Compound	Symmetry	Theory	Electronic density of states near the Fermi level (within about 0.2 eV) [states/eV per atom]
HfNbZrS₆	#146	HSE06	0.345